Simulation summary

With DFT-r2SCAN, we obtain for a neutral Pt-site vacancy (V_Pt) (next to 8 Ni and 4 Pt) in NiPt in C2/m (simulation box of 32 atoms) a DOS within ~0.4 eV of E_F of 1.026 states/eV per atom, a spin polarization near E_F of -52.20 %, a total magnetization of the cell of 18.4 μ_B and a largest on-site spin moment of 0.988 μ_B.
With r2SCAN+SOC, we obtain for neutral H in an interstitial position (Hᵢ) in Pd₂AuIn in P4/mmm (32-atom cell, μ_i = μ_i(pure element)) (remark: doubtful: it includes the strain energy of another functional's geometry) a formation energy E_f of 0.4 eV.
Calculations on the (100) surface of PdAg3 in Pmmn (9.3 Å film) with DFT-r2SCAN yield a mean NN distance of 2.820 Å, a film thickness t from the outermost nuclear positions of 7.048 Å and a minimum interatomic distance of 2.799 Å.
Calculations on Bi substituting for S (Bi_S) (4-fold site) in Li₅PS₄Cl₂ in Amm2 (6.25% Bi-doped) with DFT (LDA) (remark: doubtful) yield a total magnetization of the cell of 1 μ_B.
Calculations on Sr₂YCu₃O₆(1 0 1) in P4/mmm (film 3.6 angstroms in thickness) with r2SCAN+D3(BJ)-ATM yield a DOS within ~0.2 eV of E_F of 1.243 states/eV per atom.
Calculations on Hf₄FeGa in P4/mcc with DFT-PBEsol yield an enthalpy of formation of -0.3 eV atom⁻¹.
With HISS, we obtain for Li₂TlCl₃ in P-4m2 a calculated band gap E_g of 5.2 eV.
With DFT-PBEsol, we obtain for Mg₂ScAs₂ in P-3m1 a volume per atom of 20 A^3/atom.